Simulation summary

With r²SCAN, we obtain for Cd3 Te4 Zn1 [R3m] a D_calc of 5.648 g/cm³, an average nearest-neighbor distance of 2.766 Å, a unit-cell parameter a of 4.554 Å, a lattice parameter c of 44.85 Å and an average distance from the Zn site to its 4 nearest neighbors of 2.717 Å. Experiment gives unstrained RhSn2 (CoGe2 type) a density of 9.39 g/cm³ (low-temperature form). Calculations on RhSn2 [Fm-3m] (+2% biaxial strain in the (001) plane) with r²SCAN yield a D_calc of 8.678 g/cm³, an average nearest-neighbor distance of 2.766 Å, a shortest Sn nearest-neighbour distance of 2.766 Å, a longest Sn bond length in the first coordination shell of 2.766 Å and a lattice strain Δd/d0 of the (001) planes of -2.043 %. When unstrained BAs (F-43m) is measured, the density is 5.22 g/cm³. With r²SCAN, we obtain for cubic BAs (-2% [001] uniaxial strain) a D_calc of 5.255 g/cm³, an average nearest-neighbor distance of 2.065 Å, a shortest B nearest-neighbour distance of 2.065 Å, a longest B bond length in the first coordination shell of 2.065 Å and an average strain perpendicular to the loading direction of 0.408 %. With r²SCAN, we obtain for As2 Ba1 Ca1 Mg2 P2 Sr2 [Cm] a D_calc of 3.623 g/cm³, an average nearest-neighbor distance of 2.787 Å, a unit-cell parameter a of 16.48 Å, a b lattice parameter of 4.364 Å, a lattice parameter c of 7.815 Å and an interaxial angle β in the conventional cell of 91.20 °. With r2SCAN+rVV10, we obtain for Ba3 S4 Sb2 Te2 [R-3m] a D_calc of 4.991 g/cm³, an average nearest-neighbor distance of 3.072 Å, a unit-cell parameter a of 4.364 Å, a lattice parameter c of 62.86 Å and an average distance from the Ba site to its 6 nearest neighbors of 3.147 Å. Calculations on Al4 Nb1 Zr1 [P6/mmm] with r²SCAN yield a D_calc of 4.736 g/cm³, an average nearest-neighbor distance of 2.696 Å, a unit-cell parameter a of 4.434 Å, a lattice parameter c of 6.014 Å, an average nearest-neighbor distance around Nb (CN = 14) of 2.939 Å and an average nearest-neighbor distance around Zr (CN = 14) of 3.011 Å. With rVV10, we obtain for O1 Sn1 Ti1 [P3m1] a D_calc of 5.264 g/cm³, an average nearest-neighbor distance of 2.348 Å, a unit-cell parameter a of 3.187 Å, a lattice parameter c of 6.549 Å and an average distance from the Ti site to its 3 nearest neighbors of 1.964 Å. With r²SCAN, we obtain for Mg2 S1 Se4 Te1 Zn4 [Cm] a D_calc of 4.468 g/cm³, an average nearest-neighbor distance of 2.467 Å, a unit-cell parameter a of 15.24 Å, a b lattice parameter of 4.078 Å, a lattice parameter c of 9.768 Å and an interaxial angle β in the conventional cell of 105.8 °.